{"formula": "CH3CH2I(a) → C2H5(a) + I(a) on Ru(0001) precovered with 1.3 2,3-dimethylbutadiene/nm²", "case": "1.59 nm² cell, dmbd: 2,3-dimethylbutadiene", "xc": "harmonic transition-state theory on r2SCAN+rVV10//rev-vdW-DF2", "remark": "the same calculation in rev-vdW-DF2 missed its lab check on clean surfaces' barriers; any barrier to entering the layer is left out; further bonds break past the saddle", "log₁₀ of the reaction probability per gas-surface collision at 300 °C, without blocking by the layer": 0.0}
{"formula": "α-cristobalite SiO2(101) with 4.9 single silanols per nm²", "case": "band of the bend of OH bonded to Si (the highest in wavenumber of 4 such; one mode per cell) at the reacting site after the step O-Ru(C5H5)* + HCOOH → O-Ru(O2CH)* + CpH (earlier: RuCp2 binds at O-H and loses Cp as CpH), 1.6 nm² cell", "xc": "r2SCAN+rVV10", "remark": "such values missed their lab check in r2SCAN+rVV10; the product may have lower forms", "vibrational frequency in the harmonic approximation [1/cm]": 1060, "vibrational wavenumber in the harmonic approximation with hydrogen exchanged for deuterium [1/cm]": 790}
{"formula": "monoclinic ZrO2", "sg": "P21/c", "case": "Ca on Zr's site next to Ta on Zr's site, charge 0, spin 1/2, about C1 symmetry, nucleus: Zr with 7 O at 2.04 to 2.27 Å, 2.13 Å from the atom with the most spin", "xc": "r2SCAN on HSE06 geometries", "remark": "this charge is never the stable one; the isotropic part is numerically unsure by about 3 MHz; the isotropic part lacks core polarization; in a test radical the isotropic part was over 25% off the all-electron value", "⁹¹Zr isotropic hyperfine coupling constant [MHz]": 11.3}
{"formula": "monoclinic HfO2", "case": "F–Y complex (F_O–Y_Hf), charge -1, spin 1/2, on the O site with 3 Hf at a mean 2.08 Å, about C1 symmetry, nucleus: Hf with 7 O at 2.07 to 2.25 Å, 3.19 Å from the atom with the most spin", "xc": "HSE06", "remark": "hardly checked against measurements for such a metal; the orbital term is left out, and may be large; the isotropic part lacks core polarization", "¹⁷⁷Hf Fermi contact hyperfine interaction [MHz]": -18.7, "¹⁷⁷Hf anisotropic hyperfine parameter b (A∥ = a + 2b) [MHz]": 6.04}